[PBEsol ΔSCF on r2SCAN+rVV10 geometries] clean TiN(100) surface, surface Ti atom (bonded to 5 N, and to 2 C of the adsorbate; 0.1 Å below the adsorbate-free surface's top heavy atom) beside intact adsorbed thiophene, adsorbed at an areal density of 0.86/nm² (remark: its lab check passed, but had no case like this; its calibration, in a metal, may not carry over): E_B(Ti 2p3/2) (E_F = 0, calibrated to one experimental line) = 454.87 eV
[r2SCAN ΔSCF] amorphous HfO2 between TiN(001) electrodes with 5.2 more O per nm², Ti atom (bonded to 5 N at 2.04 to 2.13 Å and 1 O at 2.20 Å; bonded to the added O; 2.2 Å into the electrode from the electrode's outer plane) at interstitial O (2.3 Å into the electrode from the electrode's outer plane) in a stack (remark: atoms' shifts narrowly missed their lab check; one small model of the interface; the stack has a lower, rebuilt form; includes a wider rearrangement of the stack): E_B(Ti 2p3/2) relative to E_F, calibrated to one measured peak = 455.41 eV, Ti 2p BE shift vs. the mean BE inside the defect-free electrode = 0.35 eV